RbCuO in I4/mmm, hole transport by HSE06+SOC (remark: The holes are so heavy that they may hop rather than move in bands, which the calculation assumes) -> maximum power factor per unit relaxation time (PF/τ) at room temperature 10 ×10¹⁰ W/(m K² s), maximum power factor per unit relaxation time (PF/τ) at 600 K 14 ×10¹⁰ W/(m K² s), maximum power factor per unit relaxation time (PF/τ) at 900 K 15 ×10¹⁰ W/(m K² s)
Ba$_{3}$Co(CN)$_{3}$ in P6$_{3}$/m, n-type conduction by HSE06+SOC -> maximum power factor per unit relaxation time (PF/τ) at room temperature 4.8 ×10¹⁰ W/(m K² s), maximum power factor per unit relaxation time (PF/τ) at 600 K 14 ×10¹⁰ W/(m K² s), maximum power factor per unit relaxation time (PF/τ) at 900 K 26 ×10¹⁰ W/(m K² s)